Calculated properties

formula, symmetry, system, functional, result
Hf2TiFe6Sn3, Immm, -, PET-OMat-S (machine-learned potential), polycrystalline transverse sound velocity 3.150 km/s; Debye temperature (elastic) 427.1 K
rhombohedral SrCaZrPbO6, "R3, no. 146", -, DFT-PBEsol, E_form -2.57 eV/atom
CaLaPdZn2, Imm2, +2.4% biaxial strain in the (100) plane, DFT-PBEsol, mean density of states in a window of roughly ±0.2 eV centred on EF 0.706 states/eV per atom; total energy per atom referenced to zero strain 7.477 meV per atom; average in-plane stress (tensile positive) 2.149 GPa
triclinic ZnScTlSSe3, "P1, no. 1", -, mBJ, electron effective mass 0.66 m₀
monoclinic MgZnSeTe, "Cc, no. 9", -, AK13, mean electronic dielectric constant ε∞ 5.024; mean long-wavelength refractive index 2.241
rocksaline MgMoN2, -, (10-10) in-plane biaxial strain of +3%, vdW-DF3-opt1, total energy per atom referenced to zero strain 28.45 meV per atom; average in-plane stress (tensile positive) 15.19 GPa
tetragonal Ir4Ni2AlIn5, "I4/mmm, no. 139", -, HSEsol, lowest optical phonon frequency at Γ (imaginary shown as negative) 72.67 cm^-1
orthorhombic ZnGaNO, "Pmc21, no. 26", lattice fixed to that of ZnAlNO, vdW-DF-cx, calculated electronic band gap 1.52 eV
tetragonal TaPt, "P4/mmm, no. 123", -, BEEF-vdW, B0 238 GPa
monoclinic Cs3KAu2AsP, "Pm, no. 6", (001) in-plane biaxial strain of +1%, r²SCAN+SOC, calculated electronic band gap 1.01 eV
CaRuSn, P4/nmm, -, DFT-HSE06, mean density of states in a window of roughly ±0.2 eV centred on EF 0.216 states/eV per atom; Voigt–Reuss–Hill shear modulus 35.86 GPa; polycrystalline Young's modulus (Hill) 89.95 GPa; C11 150.7 GPa; C12 39.43 GPa; C13 27.08 GPa
tetragonal MgPdGa, "I4mm, no. 107", -, DFT-r2SCAN, V/N 15.9 Å³ per atom